DFT results

Fe3In [P63/mmc], spins up-up-down / DFT-PBEsol / nearest-neighbor distance averaged over all atoms: 2.485 Å